Relaxed structures from a DFT study of Ca on Zn's site in MgZnSe2 (P-4m2)

They can include metastable forms and reference structures, such as a clean host or a free molecule. Learned potentials proposed many of the starting structures, and made any amorphous part.

A periodic cell (CaMg12Se24Zn11), relaxed in r2SCAN+rVV10:
48
Lattice="-4.0806 -8.1612 -5.8158 4.0806 -8.1612 5.8158 -8.1612 4.0806 5.8158" pbc="T T T"
Zn -6.214 -6.139 -2.942
Se -2.087 -12.279 -1.563
Se -6.084 -4.112 -1.56
Se -6.114 -8.14 -1.506
Se -2.036 -8.393 -1.326
Se -2.035 -3.855 -1.345
Mg -8.114 -4.118 -0.056
Mg -8.158 -8.153 0.008
Mg -4.12 -8.203 0.077
Mg -4.119 -4.023 0.062
Mg 0.037 -4.014 0.066
Se -0.233 -14.289 1.351
Se -7.9 -2.035 1.353
Se 0.005 -10.264 1.535
Se -8.149 -6.113 1.531
Se -4.08 -6.107 1.521
Se 0.001 -6.114 1.479
Se -4.11 -10.245 1.568
Se -4.016 -1.99 1.562
Se 0.039 -1.98 1.559
Zn -6.144 -10.221 2.938
Zn -2.042 -10.215 2.901
Zn 2.024 -10.156 2.906
Zn -10.178 -6.168 2.919
Zn -6.109 -6.117 2.913
Zn -2.021 -6.099 2.873
Ca -10.191 -2.05 2.91
Zn -6.031 -2.022 2.932
Zn -1.989 -2.022 2.935
Se -2.012 -8.143 4.231
Se 1.992 -8.128 4.247
Se -6.135 -12.256 4.318
Se -6.123 -8.161 4.294
Se -6.114 -4.075 4.296
Se -2.038 -4.078 4.284
Se -6.127 0.01 4.316
Mg 4.015 -8.193 5.75
Mg -8.213 -8.144 5.74
Mg -0.015 -8.154 5.807
Mg -4.032 -8.123 5.751
Mg -4.072 -4.08 5.813
Mg -0.011 -4.087 5.817
Mg -8.109 -4.136 5.875
Se -4.111 -6.124 7.332
Se -0.089 -6.124 7.334
Se -4.075 -2.041 7.334
Zn -2.094 -6.124 8.736
Zn -6.131 -2.041 8.683

A periodic cell (CaMg12Se24Zn11, charge +2), relaxed in r2SCAN+rVV10 with forces of up to 0.13 eV/Å left:
48
Lattice="-4.0806 -8.1612 -5.8158 4.0806 -8.1612 5.8158 -8.1612 4.0806 5.8158" pbc="T T T"
Zn -6.745 -6.028 -2.525
Ca -3.328 -6.149 -2.118
Se -1.985 -12.318 -1.562
Se -5.936 -8.061 -1.511
Se -6.065 -4.035 -1.38
Se -1.977 -8.431 -1.323
Se -2.019 -3.83 -1.303
Mg -4.026 -12.234 -0.078
Mg -8.064 -8.103 0.032
Mg -8.329 -4.01 -0.025
Mg 0.03 -4.084 0.121
Mg -3.97 -8.385 0.224
Mg -4.009 -3.867 0.235
Se 0.631 -14.26 0.909
Se -3.937 -6.116 1.394
Se -9.247 -2.01 1.405
Se -8.128 -6.029 1.472
Se -4.058 -10.386 1.639
Se 0.046 -10.267 1.583
Se 0.042 -6.154 1.56
Se 0.104 -1.998 1.575
Se -4.025 -1.858 1.676
Zn -6.014 -6.051 2.677
Zn -6.186 -10.253 2.856
Zn -1.994 -10.203 2.922
Zn -10.102 -6.19 2.931
Zn -1.985 -6.151 2.928
Zn -1.907 -2.009 2.923
Zn -5.648 -2.01 3.405
Se -6.081 -8.081 3.999
Se -6.083 -12.369 4.083
Se -2.079 -8.201 4.337
Se 2.081 -8.114 4.266
Se -6.11 -4.144 4.263
Se -2.01 -4.071 4.259
Se -6.097 0.084 4.363
Mg -8.037 -7.925 5.568
Mg -8.063 3.866 5.612
Mg -4.247 -8.193 5.713
Mg 0.038 -8.17 5.738
Mg -4.037 -4.167 5.793
Mg -8.092 -4.12 5.911
Se 0.001 -6.136 7.246
Se -4.065 -2.066 7.225
Se -4.128 -6.216 7.287
Zn -2.075 -6.218 8.55
Zn -6.047 -2.055 8.662
Zn -6.091 -6.081 8.755

A periodic cell (CaMg24Se48Zn23), relaxed in r2SCAN+rVV10:
96
Lattice="0 8.1612 11.6317 8.1612 -12.2419 0 8.1612 12.2419 0" pbc="T T T"
Mg 4.079 -4.082 0
Mg 8.161 -4.068 0.008
Mg 12.237 -4.073 0.006
Mg 8.171 0.002 0.014
Mg 12.227 0.002 0.006
Se 7.917 -10.184 1.347
Se 4.33 2.053 1.353
Se 8.164 -6.111 1.526
Se 4.074 -2.046 1.536
Se 8.159 -2.031 1.535
Se 12.241 -2.033 1.53
Se 8.213 2.045 1.514
Se 12.192 2.047 1.519
Se 4.07 6.128 1.528
Se 8.152 6.112 1.518
Se 12.242 6.11 1.512
Se 8.157 10.191 1.534
Zn 6.117 -6.122 2.898
Zn 10.195 -6.003 2.913
Zn 6.12 -2.038 2.913
Zn 10.203 -1.992 2.907
Ca 2.04 2.045 2.915
Zn 6.211 2.043 2.909
Zn 10.203 2.037 2.922
Zn 14.199 2.048 2.901
Zn 6.115 6.12 2.901
Zn 10.197 6.07 2.885
Zn 10.199 10.09 2.926
Zn 6.114 10.205 2.918
Se 6.117 -4.085 4.286
Se 10.196 -3.991 4.305
Se 6.125 0.006 4.297
Se 10.206 0.021 4.311
Se 14.284 0.012 4.291
Se 6.12 4.081 4.29
Se 10.197 4.061 4.29
Se 14.279 4.086 4.289
Se 10.2 8.062 4.3
Se 6.111 8.158 4.289
Se 2.038 4.351 4.451
Se 10.2 11.986 4.462
Mg 8.149 -4.071 5.819
Mg 8.164 0 5.826
Mg 12.247 0.004 5.829
Mg 8.164 4.08 5.811
Mg 12.234 4.074 5.806
Mg 8.152 8.148 5.815
Mg 12.239 8.146 5.812
Mg 4.076 8.176 5.824
Mg 4.12 -0.045 5.88
Mg 16.282 4.148 5.861
Mg 4.115 4.156 5.87
Mg 8.122 12.197 5.878
Se 8.164 2.047 7.339
Se 12.241 2.048 7.342
Se 4.073 2.063 7.311
Se 8.169 6.107 7.339
Se 12.225 6.103 7.33
Se 8.172 14.303 7.313
Se 8.134 -6.079 7.389
Se 8.161 -2.038 7.351
Se 4.103 6.171 7.396
Se 4.078 10.21 7.357
Se 8.137 10.158 7.379
Se 12.254 10.155 7.376
Zn 6.127 -2.054 8.736
Zn 10.2 -2.036 8.73
Zn 10.202 2.046 8.724
Zn 6.108 2.067 8.694
Zn 2.037 6.133 8.739
Zn 6.155 6.12 8.741
Zn 10.2 6.112 8.724
Zn 14.239 6.113 8.723
Zn 6.108 10.189 8.748
Zn 10.197 10.189 8.731
Zn 6.137 14.308 8.696
Zn 10.203 14.291 8.708
Se 6.083 0.028 10.052
Se 10.201 0.008 10.11
Se 2.037 4.081 10.105
Se 6.125 4.079 10.112
Se 10.199 4.08 10.114
Se 14.274 4.079 10.107
Se 6.157 8.142 10.105
Se 10.197 8.146 10.108
Se 14.241 8.139 10.092
Se 2.038 8.174 10.126
Se 10.197 12.248 10.085
Se 6.153 12.273 10.06
Mg 8.108 0.057 11.563
Mg 4.12 8.122 11.592
Mg 16.274 8.123 11.585
Mg 8.163 12.244 11.618
Mg 12.235 12.239 11.613
Mg 4.125 12.292 11.571
Mg 8.155 16.321 11.63

A periodic cell (CaMg12Se24Zn11, charge +2), relaxed in HSE06:
48
Lattice="-4.0806 -8.1612 -5.8158 4.0806 -8.1612 5.8158 -8.1612 4.0806 5.8158" pbc="T T T"
Zn -6.751 -6.037 -2.528
Ca -3.329 -6.143 -2.096
Se -1.981 -12.31 -1.554
Se -5.933 -8.065 -1.5
Se -6.057 -4.044 -1.378
Se -1.988 -8.408 -1.325
Se -2.026 -3.842 -1.304
Mg -4.025 -12.231 -0.083
Mg -8.067 -8.102 0.034
Mg -8.324 -4.008 -0.033
Mg 0.059 -8.197 0.091
Mg 0.023 -4.082 0.12
Mg -3.974 -8.388 0.229
Mg -4.008 -3.864 0.238
Se -3.938 -6.116 1.387
Se -9.22 -2.011 1.403
Se -8.135 -6.023 1.465
Se -4.056 -10.394 1.637
Se 0.046 -10.264 1.571
Se 0.044 -6.152 1.554
Se 0.097 -1.995 1.565
Se -4.036 -1.853 1.672
Zn -6.02 -6.053 2.681
Zn -6.186 -10.252 2.848
Zn -1.99 -10.206 2.921
Zn -10.113 -6.179 2.933
Zn -1.983 -6.15 2.931
Zn -1.911 -2.009 2.922
Zn -5.665 -2.013 3.407
Se -6.081 -8.087 4.008
Se -6.08 -12.365 4.087
Se -2.077 -8.202 4.34
Se 2.086 -8.118 4.272
Se -6.117 -4.154 4.277
Se -2.011 -4.07 4.264
Se -6.101 0.091 4.375
Mg -8.031 -7.935 5.572
Mg -8.055 3.876 5.615
Mg -4.244 -8.199 5.706
Mg 0.038 -8.172 5.734
Mg -4.038 -4.168 5.792
Se -7.474 -10.18 6.739
Se -0.005 -6.135 7.234
Se -4.066 -2.065 7.213
Se -4.131 -6.222 7.272
Zn -2.081 -6.218 8.547
Zn -6.043 -2.052 8.666
Zn -6.091 -6.087 8.751

A periodic cell (CaMg12Se24Zn11), relaxed in HSE06:
48
Lattice="-4.0806 -8.1612 -5.8158 4.0806 -8.1612 5.8158 -8.1612 4.0806 5.8158" pbc="T T T"
Zn -6.214 -6.139 -2.94
Se -2.087 -12.28 -1.557
Se -6.084 -4.111 -1.554
Se -6.114 -8.14 -1.5
Se -2.036 -8.393 -1.321
Se -2.035 -3.855 -1.339
Mg -8.113 -4.118 -0.056
Mg -8.157 -8.154 0.008
Mg -4.121 -8.203 0.077
Mg -4.12 -4.023 0.062
Mg 0.037 -4.014 0.066
Se -0.234 -14.289 1.346
Se -7.9 -2.036 1.348
Se 0.003 -10.264 1.53
Se -8.149 -6.113 1.526
Se -4.079 -6.107 1.515
Se 0 -6.114 1.475
Se -4.109 -10.246 1.563
Se -4.015 -1.99 1.557
Se 0.038 -1.98 1.554
Zn -6.144 -10.22 2.937
Zn -2.042 -10.215 2.903
Zn 2.023 -10.156 2.906
Zn -10.179 -6.169 2.919
Zn -6.109 -6.116 2.912
Zn -2.021 -6.099 2.875
Ca -10.192 -2.05 2.91
Zn -6.03 -2.021 2.93
Zn -1.99 -2.022 2.937
Se -2.011 -8.144 4.236
Se -6.134 -12.255 4.322
Se -6.122 -8.16 4.299
Se 1.991 -8.128 4.252
Se -6.113 -4.074 4.3
Se -2.037 -4.079 4.289
Se -6.126 0.011 4.32
Mg 4.015 -8.193 5.75
Mg -8.213 -8.144 5.74
Mg -0.016 -8.154 5.807
Mg -4.03 -8.123 5.751
Mg -4.071 -4.08 5.813
Mg -0.012 -4.087 5.817
Mg -8.109 -4.136 5.876
Se -4.112 -6.124 7.327
Se -0.089 -6.124 7.328
Se -4.076 -2.041 7.328
Zn -2.094 -6.123 8.735
Zn -6.131 -2.041 8.683

A periodic cell (CaMg12Se24Zn11, charge +2), relaxed in DD-RSH-CAM:
48
Lattice="-4.0806 -8.1612 -5.8158 4.0806 -8.1612 5.8158 -8.1612 4.0806 5.8158" pbc="T T T"
Zn -6.762 -6.031 -2.525
Ca -3.332 -6.144 -2.089
Se -1.978 -12.308 -1.538
Se -5.93 -8.062 -1.488
Se -6.057 -4.039 -1.358
Se -1.985 -8.403 -1.316
Se -2.022 -3.85 -1.296
Mg -4.026 -12.231 -0.084
Mg -8.062 -8.103 0.036
Mg -8.324 -4.003 -0.029
Mg 0.059 -8.197 0.09
Mg 0.026 -4.082 0.118
Mg -3.971 -8.388 0.226
Mg -4.004 -3.864 0.235
Se -3.936 -6.117 1.369
Se -8.132 -6.022 1.448
Se -9.225 -2.009 1.399
Se 0.043 -6.152 1.541
Se -4.057 -10.393 1.622
Se 0.046 -10.264 1.555
Se 0.095 -1.996 1.55
Se -4.047 -1.854 1.659
Zn -6.019 -6.05 2.682
Zn -6.187 -10.254 2.848
Zn -1.989 -10.208 2.922
Zn -10.112 -6.177 2.929
Zn -1.985 -6.153 2.933
Zn -1.915 -2.005 2.921
Zn -5.682 -2.012 3.401
Se -6.083 -8.087 4.018
Se -6.075 -12.369 4.097
Se 2.089 -8.12 4.29
Se -6.116 -4.159 4.294
Se -2.012 -4.069 4.275
Se -2.08 -8.205 4.358
Se -6.095 0.098 4.392
Mg -8.029 -7.941 5.577
Mg -8.049 3.88 5.617
Mg -4.248 -8.199 5.706
Mg 0.038 -8.173 5.734
Mg -4.037 -4.17 5.79
Se -7.469 -10.182 6.743
Se -0.001 -6.134 7.215
Se -4.066 -2.067 7.195
Se -4.132 -6.222 7.255
Zn -2.081 -6.223 8.54
Zn -6.043 -2.052 8.667
Zn -6.09 -6.09 8.75

A periodic cell (CaMg12Se24Zn11), relaxed in DD-RSH-CAM with forces of up to 0.15 eV/Å left:
48
Lattice="-4.0806 -8.1612 -5.8158 4.0806 -8.1612 5.8158 -8.1612 4.0806 5.8158" pbc="T T T"
Zn -6.199 -6.142 -2.942
Se -2.086 -12.274 -1.546
Se -6.111 -8.142 -1.485
Se -6.082 -4.115 -1.542
Se -2.036 -8.356 -1.331
Se -2.033 -3.889 -1.345
Mg -0.049 -12.231 -0.069
Mg -8.115 -4.11 -0.053
Mg -8.156 -8.152 0.009
Mg -4.112 -8.2 0.074
Mg -4.112 -4.026 0.057
Mg 0.034 -4.018 0.062
Se -0.202 -14.289 1.353
Se -7.939 -2.037 1.356
Se 0.008 -10.263 1.52
Se -8.149 -6.107 1.512
Se -4.083 -6.107 1.503
Se 0.001 -6.115 1.464
Se -4.024 -1.991 1.548
Se 0.041 -1.981 1.542
Se -4.112 -10.244 1.552
Zn -6.145 -10.219 2.939
Zn -2.042 -10.218 2.902
Zn 2.026 -10.171 2.909
Zn -10.176 -6.155 2.923
Zn -6.111 -6.116 2.913
Zn -2.022 -6.098 2.873
Ca -10.195 -2.047 2.906
Zn -6.048 -2.019 2.926
Zn -1.992 -2.02 2.935
Se -2.013 -8.143 4.246
Se -6.134 -12.255 4.336
Se -6.122 -8.16 4.313
Se 1.992 -8.136 4.261
Se -6.116 -4.072 4.311
Se -2.038 -4.078 4.301
Se -6.126 0.012 4.331
Mg -0.015 -8.154 5.807
Mg 4.017 -8.187 5.755
Mg -4.034 -8.132 5.754
Mg -4.072 -4.082 5.811
Mg -0.011 -4.089 5.819
Mg -8.115 -4.132 5.87
Se -4.11 -6.128 7.31
Se -0.083 -6.126 7.321
Se -4.075 -2.041 7.313
Zn -2.093 -6.121 8.734
Zn -6.13 -2.041 8.685
